DFT results

crystal	system	theory	remark	result
amorphous In-Zn mixed oxide with a molar In-to-Zn ratio of 1:2	Zn atom (bonded to 4 O at 1.94 to 2.01 Å), defect-free, quenched sample 6	LAK on r²SCAN geometries	such values missed their lab check; a learned potential made the glass; the sign means little, as η is near 1	⁶⁷Zn quadrupolar coupling constant C_Q -11.1 MHz
amorphous Ga-Zn mixed oxide with a molar Ga-to-Zn ratio of 5:1	Zn atom (bonded to 4 O; 3.31 Å from the defect) at interstitial H (charge +1; as a hydroxyl; nearest metals Ga at 2.4 Å, Ga at 2.5 Å, Ga at 2.9 Å, Ga at 3.1 Å and Zn at 3.3 Å)	r2SCAN meta-GGA	such values missed their lab check; a learned potential made the glass	⁶⁷Zn quadrupolar coupling constant C_Q -24.8 MHz; EFG tensor asymmetry 0.36
amorphous oxide with a metal composition of In:Ga:Zn = 1:4:1	Zn atom (bonded to 4 O at 1.91 to 2.20 Å), defect-free, quenched sample 4	LAK on r²SCAN geometries	such values missed their lab check; a learned potential made the glass	⁶⁷Zn quadrupolar coupling constant C_Q 32.5 MHz
amorphous In-Zn mixed oxide with a molar In-to-Zn ratio of 1:5	Zn atom (bonded to 3 O and 1 H; to 4 O without the defect; 1.67 Å from the defect) at an O vacancy with one H 2.3 Å away (charge -1; as H on metal; the missing O was bonded to 1 In and 4 Zn; the metals nearest to the vacant site are Zn at 1.5 Å, Zn at 1.7 Å, Zn at 2.0 Å, Zn at 2.4 Å and In at 2.4 Å)	HSE06 on r²SCAN geometries	such values missed their lab check; a learned potential made the glass; it may ionize in a larger cell; metals trap two of the electrons, and in HSE06 such forms are almost never as stable as charge +1	⁶⁷Zn quadrupolar coupling constant C_Q 20.4 MHz
amorphous Ga-Zn mixed oxide with a molar Ga-to-Zn ratio of 1:5	Zn atom (bonded to 4 O; 3.71 Å from the defect) at an O vacancy holding two H (charge 0; as two H on metals; the missing O was bonded to 4 Zn; nearest metals Zn at 1.6 Å, Zn at 2.1 Å, Zn at 2.1 Å, Zn at 2.7 Å and Zn at 3.5 Å)	LAK on r²SCAN geometries	such values missed their lab check; a learned potential made the glass; includes a lasting rearrangement of the glass	⁶⁷Zn quadrupolar coupling constant C_Q 10.0 MHz
amorphous Ga-Zn mixed oxide with a molar Ga-to-Zn ratio of 1:1	Zn atom (bonded to 4 O at 1.87 to 2.28 Å), defect-free, quenched sample 4	LAK on r²SCAN geometries	such values missed their lab check; a learned potential made the glass	⁶⁷Zn quadrupolar coupling constant C_Q 37.7 MHz
amorphous In-Zn mixed oxide with a molar In-to-Zn ratio of 2:1	Zn atom (bonded to 4 O at 1.91 to 1.98 Å), defect-free, quenched sample 6	r²SCAN with semicore states	such values missed their lab check; a learned potential made the glass	⁶⁷Zn quadrupolar coupling constant C_Q 21.9 MHz
amorphous Ga-Zn mixed oxide with a molar Ga-to-Zn ratio of 2:1	Zn atom (bonded to 4 O; 3.33 Å from the defect) at an O vacancy holding one H (charge -1; as H on metal; the missing O was bonded to 3 Ga; nearest metals Ga at 1.5 Å, Ga at 2.0 Å, Zn at 2.7 Å, Ga at 2.8 Å and Zn at 3.4 Å)	HSE06 on r²SCAN geometries	such values missed their lab check; a learned potential made the glass; metals trap two of the electrons	⁶⁷Zn quadrupolar coupling constant C_Q 16.6 MHz
amorphous In-Zn mixed oxide with a molar In-to-Zn ratio of 1:3	Zn atom (bonded to 4 O; 3.87 Å from the defect) at interstitial H (charge +1; as a hydroxyl; nearest metals Zn at 2.4 Å, Zn at 2.5 Å, Zn at 2.7 Å, In at 2.8 Å and Zn at 3.0 Å)	LAK on r²SCAN geometries	such values missed their lab check; a learned potential made the glass; the sign means little, as η is near 1	⁶⁷Zn quadrupolar coupling constant C_Q -15.5 MHz
amorphous oxide with a metal composition of In:Ga:Zn = 1:2:1	Zn atom (bonded to 4 O; 3.25 Å from the defect) at an O vacancy (charge +2; the missing O was bonded to 1 In and 2 Ga; nearest metals Ga at 2.0 Å, In at 2.4 Å, Ga at 3.0 Å, Ga at 3.1 Å and Ga at 3.2 Å)	LAK on r²SCAN geometries	such values missed their lab check; a learned potential made the glass	⁶⁷Zn quadrupolar coupling constant C_Q -35.0 MHz
amorphous oxide with a metal composition of In:Ga:Zn = 2:1:3	Zn atom (bonded to 4 O; 3.17 Å from the defect) at an O vacancy with one H 2.6 Å away (charge -1; as H on metal; the missing O was bonded to 3 In and 1 Zn; the metals nearest to the vacant site are In at 1.8 Å, Zn at 2.3 Å, In at 2.3 Å, In at 2.6 Å and Zn at 2.8 Å)	HSE06 on r²SCAN geometries	such values missed their lab check; a learned potential made the glass; it may ionize in a larger cell; metals trap two of the electrons, and in HSE06 such forms are almost never as stable as charge +1	⁶⁷Zn quadrupolar coupling constant C_Q 24.3 MHz
amorphous oxide with a metal composition of In:Ga:Zn = 5:1:6	Zn atom (bonded to 4 O; 3.92 Å from the defect) at an O vacancy with one H 3.2 Å away (charge -1; as H on metal; the missing O was bonded to 1 In, 1 Ga and 1 Zn; the metals nearest to the vacant site are In at 1.7 Å, In at 2.0 Å, In at 2.3 Å, Zn at 2.3 Å and Zn at 3.7 Å)	r2SCAN meta-GGA	such values missed their lab check; a learned potential made the glass; the structure isn't a minimum in HSE06; metals trap two of the electrons, and in HSE06 such forms are almost never as stable as charge +1	⁶⁷Zn quadrupolar coupling constant C_Q -18.4 MHz; EFG tensor asymmetry 0.43
amorphous oxide with a metal composition of In:Ga:Zn = 1:3:6	Zn atom (bonded to 4 O at 1.89 to 2.10 Å) (the higher in coupling of 2 such), defect-free, quenched sample 8	LAK on r²SCAN geometries	such values missed their lab check; a learned potential made the glass	⁶⁷Zn quadrupolar coupling constant C_Q 32.4 MHz
amorphous oxide with a metal composition of In:Ga:Zn = 1:3:2	Zn atom (bonded to 4 O; 2.92 Å from the defect) at an O vacancy (charge +2; the missing O was bonded to 1 In and 2 Ga; nearest metals Ga at 2.4 Å, In at 2.5 Å, Ga at 2.5 Å, Zn at 2.9 Å and Zn at 3.3 Å)	HSE06 on r²SCAN geometries	such values missed their lab check; a learned potential made the glass	⁶⁷Zn quadrupolar coupling constant C_Q 10.5 MHz
amorphous In-Ga-Zn oxide (In:Ga:Zn = 1:1:4)	Zn atom (bonded to 4 O; 3.71 Å from the defect) at an O vacancy (charge 0; the missing O was bonded to 4 Zn; nearest metals Zn at 1.6 Å, Zn at 1.7 Å, Zn at 1.8 Å, Zn at 1.8 Å and Ga at 3.5 Å)	HSE06 on r²SCAN geometries	such values missed their lab check; a learned potential made the glass	⁶⁷Zn quadrupolar coupling constant C_Q -19.9 MHz
amorphous In-Ga-Zn oxide (In:Ga:Zn = 2:3:1)	Zn atom (bonded to 4 O; 3.82 Å from the defect) at an O vacancy (charge 0; the missing O was bonded to 2 Ga and 1 Zn; nearest metals Ga at 1.6 Å, Ga at 1.7 Å, Zn at 2.7 Å, Ga at 3.4 Å and Zn at 3.5 Å)	r2SCAN meta-GGA	such values missed their lab check; a learned potential made the glass	⁶⁷Zn quadrupolar coupling constant C_Q 34.2 MHz; EFG tensor asymmetry 0.57
amorphous Ga-Zn mixed oxide with a molar Ga-to-Zn ratio of 1:2	Zn atom (bonded to 4 O at 1.86 to 2.03 Å), defect-free, quenched sample 4	r²SCAN with semicore states	such values missed their lab check; a learned potential made the glass; the sign means little, as η is near 1	⁶⁷Zn quadrupolar coupling constant C_Q 31.1 MHz
amorphous In-Ga-Zn oxide (In:Ga:Zn = 2:1:2)	Zn atom (bonded to 4 O; 2.60 Å from the defect) at an O vacancy (charge 0; the missing O was bonded to 1 Ga and 3 Zn; nearest metals Zn at 1.2 Å, Ga at 1.9 Å, Zn at 2.3 Å, Zn at 2.6 Å and Zn at 3.6 Å)	r2SCAN meta-GGA	such values missed their lab check; a learned potential made the glass	⁶⁷Zn quadrupolar coupling constant C_Q -31.5 MHz; EFG tensor asymmetry 0.26
amorphous In-Zn oxide (In:Zn = 1:1)	Zn atom (bonded to 3 O and 1 H; to 4 O without the defect; 1.64 Å from the defect) at interstitial H (charge -1; as H on metal; nearest metals Zn at 1.6 Å, Zn at 1.6 Å, In at 2.9 Å, In at 2.9 Å and In at 3.2 Å)	HSE06 on r²SCAN geometries	such values missed their lab check; a learned potential made the glass; usually not the lowest form at this charge; includes a lasting rearrangement of the glass; the sign means little, as η is near 1	⁶⁷Zn quadrupolar coupling constant C_Q 13.1 MHz
low-density non-crystalline InGaZnO4 (mass density 5.53 g/cm³)	Zn atom (neighbours O at 1.90 and 1.96 Å; H at 1.55 Å; nearest metal Zn at 2.98 Å; 1.55 Å from the defect) at an O vacancy holding two H (charge 0; as two H on metals; the missing O was bonded to 3 In and 1 Ga; nearest metals Ga at 1.9 Å, In at 2.3 Å, In at 2.4 Å, In at 2.8 Å and Zn at 3.3 Å)	r2SCAN meta-GGA	such values missed their lab check; a learned potential made the glass; includes a lasting rearrangement of the glass	⁶⁷Zn quadrupolar coupling constant C_Q 46.4 MHz; EFG tensor asymmetry 0.76
amorphous oxide with a metal composition of In:Ga:Zn = 3:2:1	Zn atom (bonded to 5 O at 1.93 to 2.37 Å), defect-free, quenched sample 6	r²SCAN with semicore states	such values missed their lab check; a learned potential made the glass	⁶⁷Zn quadrupolar coupling constant C_Q 32.3 MHz